Simulation summary

When aluminum-site lead (site 1 of 2) in monocalcium aluminate [P2_1/m, No. 11] (1-in-8 replacement) is calculated with EV93, the net spin magnetisation per cell is 0.997 μB and the largest single-site spin moment (m_max) is 0.268 μB.
We ran LC-ωPBE on rhenium-site tungsten (7-fold site) in rhenium triiodide [P2_1/m, No. 11] (1-in-6 replacement) (remark: doubtful: the cells may be in different spin or electronic states, so their differences needn't come from the stated change) and found that its calculated largest Eg near the Fermi energy is 5.526 eV, its calculated electronic gap between occupied and empty levels is 5.526 eV and its largest single-site spin moment (m_max) is 0.936 μB.
When the (100) facet of SrMgPtGa2 [Imm2, No. 44] (6.5 Å thick film) is calculated with HSE03, the work function Φ is 3.4 eV.
When a sheet of Hf4ZrS5Se5 [Cm] (1 layer) is calculated with HSE06+D3, the cleaving energy is 0.2 J m⁻².
When the (10-10) facet of Hf3RhCo2Al3 [P-62m, No. 189] (17.8 Å thick film) is calculated with HSE12s, the calculated band gap is 0.0 eV.
We ran r²SCAN+rVV10 on a neutral gallium vacancy (site 4 of 6) in Ga6Al2N5P3 [Pm, No. 6] (32 atoms/cell) and found that its calculated electronic gap between occupied and empty levels is 0.000 eV.
When LaInOSe2 [P4/nmm] is calculated with r2SCAN, the V/N is 23 A^3/atom.
We ran PBEsol on the (110) facet of Ir4Ni5 [I4/mmm, No. 139] (5.5 Å thick film) and found that its surface energy σ is 2.9 J m⁻².
When a neutral magnesium vacancy in ordered Mg0.25Cd0.25Zn0.5Te [I-4, No. 82] (40 atoms/cell) is calculated with HSE06 (remark: doubtful: the k-mesh, or the interpolation on it, may be too coarse), the calculated largest Eg near the Fermi energy is 2.036 eV.
We ran PBEsol on CsLuTe2 [P63/mmc] and found that its elastic stiffness c13 is 19.38 GPa, its elastic stiffness c33 is 59.45 GPa, its elastic stiffness c44 is 20.61 GPa, its Poisson's ratio (Voigt–Reuss–Hill average) is 0.252, its polycrystalline longitudinal sound velocity is 2.916 km/s and its vt (polycrystal) is 1.679 km/s.
When the (010) facet of Cs2PbZn2S4 [C2/m, No. 12] (4.0 Å thick film) is calculated with HSE06, the calculated direct gap Eg,dir is 3.009 eV.
When MgZn2N2 [P-3m1] is calculated with HSE06, the calculated band gap is 1.5 eV.
When the (100) facet of SrAgTaS4 [P2_1/m, No. 11] (11.8 Å thick film) is calculated with WC (remark: doubtful: it includes the strain energy of another functional's geometry), the surface energy σ is 0.5 J m⁻².
When AgCdInSe3 [Cm, No. 8] is calculated with PBEsol+D3(BJ), the calculated band gap is 0.0 eV.
When the (11-20) facet of BaV2CoO8 [P-3, No. 147] (7.7 Å thick film) is calculated with PBEsol, the near-Fermi-level density of states (DOS, window half-width ≈ 0.2 eV) is 0.278 states/eV per atom, the spin polarisation of the electronic states near the Fermi level is -89.00 % and the largest single-site spin moment (m_max) is 1.855 μB.
We ran HSE06 on the (001) facet of CsTlF2 [C2/m, No. 12] (5.4 Å thick film) and found that its E_vac − E_CBM is 1.4 eV.
When calcium-site magnesium in Ca3YAu4 [Im-3m, No. 229] (1-in-12 replacement) is calculated with PBEsol, the near-Fermi-level density of states (DOS, window half-width ≈ 0.4 eV) is 0.607 states/eV per atom.
When N substituting for C (site 2 of 2) in β-Nb2C [P-31m] (1 in 9) is calculated with rVV10 (remark: doubtful: it includes the strain energy of another functional's geometry), the substitutional energy is -1.5 eV.
We ran vdW-DF-cx on Sr2LiAgTe2F2 [P-4m2] and found that its calculated band gap is 2.0 eV.
We ran HSEsol on the (11-20) facet of KTlI2 [R-3m, No. 166] (9.8 Å thick film) and found that its E_vac − E_CBM is 2.1 eV.
When Ti2TaSi6 [C222, No. 21] is calculated with PBEsol, the elastic-constant Debye temperature TD is 667.5 K.
We ran r2SCAN on the (001) facet of MnRhP [Pnma, No. 62] (14.0 Å thick film) and found that its work function Φ is 4.4 eV.
When the (110) surface of Sc4FeZn3 [P4/mmm] (6.8 Å film) is calculated with MACE-MPA-0 (machine-learned potential), the surface energy σ is 1.3 J m⁻².
We ran r2SCAN on SrAgCu [I-4m2] and found that its calculated band gap is 0.0 eV.